First-principles data

- c-In2O3, (O_i + Mo_In) complex, charge 0, spin 1/2, on the In site with 6 O at a mean 2.19 Å, about C1 symmetry, nucleus: In with 6 O at 2.12 to 2.22 Å, 3.32 Å from the atom with the most spin: DD-PBE0 on HSE06 geometries (remark: the isotropic part lacks core polarization) isotropic hyperfine coupling constant a_iso for ¹¹⁵In 119 MHz, axial component of the ¹¹⁵In hyperfine tensor, (A∥ − a_iso)/2 1.76 MHz
- InGaZnO4 in #10, (N_O + N_O) complex, Ga and Zn ordered in rows, charge -1, spin 1/2, on the O site with 2 Ga and 2 Zn at a mean 2.03 Å and the O site with 2 Ga and 2 Zn at a mean 2.03 Å, about C1 symmetry, nucleus: In with 6 O at 2.15 to 2.22 Å, 3.23 Å from the atom with the most spin: DD-PBE0 on HSE06 geometries (remark: the isotropic part lacks core polarization) isotropic hyperfine coupling constant a_iso for ¹¹⁵In -25.5 MHz, axial component of the ¹¹⁵In hyperfine tensor, (A∥ − a_iso)/2 -0.25 MHz
- monoclinic HfO2, (In_Hf + In_Hf) complex, charge -1, spin 1/2, about C1 symmetry, nucleus: In with 7 O at 2.11 to 2.31 Å, part of the defect, 2.19 Å from the atom with the most spin, mean of 2 alike: hybrid DFT (HSE06) (remark: this charge is never the stable one; the isotropic part lacks core polarization) isotropic hyperfine coupling constant a_iso for ¹¹⁵In -69.9 MHz, axial component of the ¹¹⁵In hyperfine tensor, (A∥ − a_iso)/2 -1.36 MHz
- InP, (H_i + V_P) complex, charge +1, spin 1/2, about Cs symmetry, nucleus: In with 4 P at 2.56 to 2.57 Å, 4.26 Å from the atom with the most spin: PBEsol on HSE06 geometries (remark: this charge is never the stable one; the isotropic part lacks core polarization) isotropic hyperfine coupling constant a_iso for ¹¹⁵In 131 MHz, axial component of the ¹¹⁵In hyperfine tensor, (A∥ − a_iso)/2 5.44 MHz
- monoclinic Ga2O3, (In_Ga + Ca_Ga) complex, charge 0, spin 1/2, on the Ga site with 6 O at a mean 2.00 Å and the Ga site with 6 O at a mean 2.00 Å, about C1 symmetry, nucleus: In with 6 O at 2.08 to 2.21 Å, part of the defect, 5.03 Å from the atom with the most spin: r2SCAN on HSE06 geometries (remark: the isotropic part lacks core polarization) isotropic hyperfine coupling constant a_iso for ¹¹⁵In -5.42 MHz, axial component of the ¹¹⁵In hyperfine tensor, (A∥ − a_iso)/2 0.27 MHz
- rutile SnO2 in P42/mnm, In on Sn's site next to In on Sn's site, charge 0, spin 1, about Cs symmetry, nucleus: In with 6 O at 2.07 to 2.30 Å, part of the defect, 2.25 Å from the atom with the most spin: hybrid DFT (HSE06) (remark: the isotropic part lacks core polarization) isotropic hyperfine coupling constant a_iso for ¹¹⁵In -51.5 MHz, axial component of the ¹¹⁵In hyperfine tensor, (A∥ − a_iso)/2 -1.13 MHz
- Si, (S_Si + In_Si) complex, charge 0, spin 1/2, about C3v symmetry, nucleus: In with 3 Si at 2.52 Å and 1 S at 2.69 Å, part of the defect, 3.99 Å from the atom with the most spin: PBEsol on HSE06 geometries (remark: probably depends on the cell's size; the isotropic part lacks core polarization) isotropic hyperfine coupling constant a_iso for ¹¹⁵In 16.3 MHz, axial component of the ¹¹⁵In hyperfine tensor, (A∥ − a_iso)/2 6.12 MHz